Q: What does TASK give for a 2D form of ordered GeS0.5Se0.5 (P21/c) (layer count 1)?
A: The CBM depth below vacuum is 2.69 eV.

Task: estimate the r2SCAN+SOC result for the (11-20) TaZr3C2N2 surface (R-3m) (8.0 Å thick).
Answer: work function φ 2.92 eV

Task: estimate the r2SCAN result for an yttrium-on-barium substitution (Y_Ba) (9-fold site) in Hf2Ba3O7 (I4/mmm) (1 out of 6) (remark: doubtful).
Answer: ΔE_sub 1.12 eV

Q: What does r2SCAN+D3(BJ) give for the (100) surface of Ag2CuSnSe4 (I-4) (8.8 Å film)?
A: The work function φ is 5.24 eV.

Q: What does HSE06 give for a neutral Ge vacancy in a sheet of GeSb2Te4 (28-atom cell)?
A: The calculated max. energy gap near EF is 0.254 eV and the calculated energy gap between occupied and unoccupied states is 0.000 eV.

Task: estimate the HSE06 result for the (001) bismuth indate surface (Pnma) (5.6 Å thick).
Answer: surface energy per unit area 0.41 J m⁻²

Q: What does PBEsol give for NbCoGe2 (P4/nmm)?
A: The lowest zone-center optical phonon frequency (negative if imaginary) is 108.9 cm^-1.

Q: What does BEEF-vdW give for Sc5Sn3 (P63/mcm)?
A: The DOS within ~0.4 eV of EF is 0.791 states/eV per atom.

Q: What does HSE06 give for Au2PtMg3 (P4/mmm)?
A: The calculated E_gap is 0.00 eV.

Task: estimate the HSE06 result for Fe2Zn13S6Se9 (P1) (distant pair).
Answer: lattice parameter a 6.849 angstrom, unit cell dimension b 9.692 angstrom, unit-cell edge length c 10.50 angstrom and d_min(Fe–Fe) 5.498 angstrom

Q: What does LDA give for PbHgNaSb (F-43m)?
A: The calculated energy gap between occupied and unoccupied states is 0.000 eV.

Task: estimate the PBEsol result for a fluorine-on-nitrogen substitution (F_N) (site 6 of 6) in Zr3Hf4CN6 (Cm) (1 out of 18).
Answer: DOS within ~0.4 eV of EF 0.302 states/eV per atom